monoclinic ZrO2 in P21/c, interstitial N, net spin 0 μB at charge +1 and 1 μB at charge 0, in a metastable form at charge +1 / DD-r²SCAN (remark: a lower electronic state was found; one charge is never the lowest (negative U); one vibration describes it poorly; the host also self-traps holes; such barriers missed their lab check, and real ones can be far lower) / classical capture barrier from the configuration-coordinate curves (hole capture at charge 0): 0.17 eV
a free-standing (211) film of 5 cation layers cut from antipolar orthorhombic (Pbca) Hf0.5Zr0.5O2, indexed on a 10.0 × 5.2 × 5.1 Å cell, Hf and Zr in alternate planes, at -3% biaxial strain, bare / r²SCAN+rVV10 (remark: not checked against measurements) / spacing between cation layers 1 and 2 (counted from the face with the higher vacuum level): 3.041 Å / spacing between cation layers 2 and 3 (counted from the face with the higher vacuum level): 3.025 Å / spacing between cation layers 3 and 4 (counted from the face with the higher vacuum level): 3.033 Å / spacing between cation layers 4 and 5 (counted from the face with the higher vacuum level): 3.086 Å
amorphous In-Ga-Zn-O (In:Ga:Zn = 1:3:6), O atom (of those within 4 Å) whose 1s level changes most at an O vacancy holding one H (charge +1) / LAK ΔSCF on r²SCAN geometries (remark: not checked against measurements; a learned potential made the glass; some sites include a lasting rearrangement of the glass) / scatter (1σ) of the core-level O 1s binding-energy shift (over 24 sites): 0.41 eV
an O vacancy near the interface of HfO2 on Si(001), 2.7 Å into the amorphous HfO2 from interface 1, the upper (001) face of Si against HfO2 / TASK (remark: one site in one model; one charge is only metastable; the same calculation in HSE06 missed its lab check) / transition level above valence band of Si (+1/0): 1.28 eV
outward H diffusion at the Al-terminated (110) surface of γ-TiAl, indices of the four-atom cell, the most weakly bound atom of an adsorbed layer of 10.2 H atoms/nm² (7 per cell), with the others left on the surface, from its most stable site up to 2.15 Å deep to that on the surface / rev-vdW-DF2 (remark: not checked against measurements) / overall barrier (without zero-point energy): 0.71 eV
gas-phase dissociative electron attachment e⁻ + Te(NHMe)(NEtMe) → Te(NHMe) + NEtMe⁻ / ωB97M-V//ωB97X-D3(BJ) (remark: not checked against measurements) / thermochemical threshold energy at 0 K: 1.19 eV
aluminium antimonide (AlSb) in F4̄3m, Sr_Al / DD-RSH-CAM (remark: this method missed its lab check) / highest stable charge: 1 e / lowest stable charge: -1 e
molybdenum monophosphide (MoP) in P6̄m2, (101̄1) slab, phosphorus atom 2.45 Å under the outermost atom on the Mo-terminated face of a relaxed 16.8 Å WC-type slab, 1×1 surface unit cell, cut between layers 1.75 Å apart, back face P-terminated / DFT-r2SCAN (remark: r2SCAN probably overstates the clean faces' magnetism) / outward displacement from the bulk site: 0.26 Å / lateral displacement from the bulk site: 0.09 Å / Bader charge: -0.93 e / shortest P-Mo distance: 2.423 Å / atomic magnetic moment: 0.01 μB
exit-channel complex of the gas-phase InF₃ + SiH(CH₃)₃ → InHF₂ + SiF(CH₃)₃ ligand exchange, 2S+1 = 1 / r²SCAN-D4//ωB97X-D3(BJ) (remark: not checked against measurements) / enthalpy at 298 K relative to the separated reactants: -209.2 kJ/mol
Fd-3m Ge with [Zn_Ge] = 1.4×10²¹ cm⁻³ (3.12% of lattice sites), periodically repeated neutral dopants, lattice constants fixed at the undoped r2SCAN values, no SOC, L-point conduction band edge / DFT-r2SCAN (remark: the same calculation in HSE06 missed its lab check; the band edge that is followed isn't the host's outermost in this method) / calculated change in the band gap (undoped host with as many holes in jellium): 0.030 eV
niobium mononitride (NbN) in P6̄m2, bismuth diffusion by exchange with a vacancy, on the N sublattice, in a pair with one N vacancy / DFT-r2SCAN (remark: this method missed its lab check; an upper bound) / activation energy of diffusion at a fixed vacancy concentration: 3.69 eV
corundum (aluminium oxide), V_Al–Y_Al, energetically preferred configuration in each charge state / DFT-r2SCAN (remark: not checked against measurements) / transition level above valence band (-1/-3): 1.09 eV / pressure coefficient of the transition level's height above the valence band (-1/-3): 12 meV/GPa / pressure coefficient of the transition level's depth below the conduction band (-1/-3): 37 meV/GPa